Computed values

MS-PBEl predicts that BaSc2SnO6 in P4/mmm has a formation energy of -2.3 eV per atom.
MACE-MPA-0 (machine-learned potential) predicts that orthorhombic Fe<sub>2</sub>Mn<sub>5</sub> in Immm has a formation energy of 0.0 eV per atom.
PBEsol gives GdScCu4 in Pmna a formation energy of -0.2 eV per atom.
WC gives orthorhombic Au<sub>2</sub>CdSiSe<sub>2</sub>Te<sub>2</sub> in Fmm2 (remark: doubtful: it includes the strain energy of another functional's geometry) a formation energy of -0.1 eV per atom.